double perovskite FeMn2SbO6 was studied in r2SCAN+U, where its ⟨V_Bader⟩(Mn) equals 10.0 Å^3, its ⟨V_Bader⟩(Fe) equals 7.6 Å^3, its ⟨V_Bader⟩(Sb) equals 8.7 Å^3 and its ⟨V_Bader⟩(O) equals 12.0 Å^3.
Within r2SCAN shifted to the HSE06 gap, monoclinic Sr2V2O13Se3 [P2_1/c, No. 14] is found to have an optical absorption edge at 1 μm⁻¹ (direct transitions only) of 4.34 eV, a computed excess of the optical onset over the energy gap of 0.35 eV, an optical absorption edge at 10 μm⁻¹ (direct transitions only) of 4.71 eV, a direct optical absorption coefficient α at λ = 589 nm of 0.00 per μm and an ideal solar cell efficiency for a 0.5 μm thick absorber with direct absorption only of 0.0 %.
Within DFT-r2SCAN, rhombohedral NiTeSe2 [R-3m, No. 166] is found to have a total magnetic moment per atom of 0.00 μ_B/atom.
tetragonal RuMnTiGe [I-4m2, No. 119] was studied in DFT-r2SCAN, where its log-log slope of magnetic moment versus volume equals 1.16 and its bulk modulus of elasticity equals 168 GPa.
monoclinic AlIn2LaSe6 [C2/c, No. 15] was studied in r2SCAN+rVV10, where its electron DOS mass mde equals 1.0 m_0, its Nc at 300 K equals 2.5e+19 cm^-3, its splitting between the lowest and second-lowest conduction bands equals 0.15 eV, its hole effective mass mh* equals 1.0 m_0, its DOS effective mass m*_DOS (holes) equals 1.6 m_0 and its effective density of states in the valence band at 300 K equals 5e+19 cm^-3.
Ca2Cu2HfS5 [C2/m] was studied in DFT-r2SCAN, where its Cu quadrupolar coupling magnitude equals 11.6 MHz, its highest-frequency Cu NQR line equals 5.97 MHz, its hafnium electric field gradient (Vzz) equals -17.0 ×10²¹ V/m², its quadrupole asymmetry parameter for hafnium equals 0.28, its Hf quadrupolar coupling magnitude equals 1388 MHz and its highest-frequency Hf NQR line equals 295 MHz.
Within DFT-r2SCAN, monoclinic FeCoSe4 [P2_1/c, No. 14] is found to have an on-site magnetic moment m_Co of 1.18 Bohr magnetons and an on-site magnetic moment m_Fe of -0.11 Bohr magnetons.
Within r2SCAN+rVV10 shifted to the HSE06 gap, monoclinic SnCa2SrTe4 [P2/m, No. 10] is found to have a computed excess of the optical onset over the energy gap of 0.15 eV, an optical absorption edge at 10 μm⁻¹ (direct transitions only) of 2.75 eV, a direct optical absorption coefficient α at λ = 589 nm of 0.00 per μm and an ideal solar cell efficiency for a 0.5 μm thick absorber with direct absorption only of 13.8 %.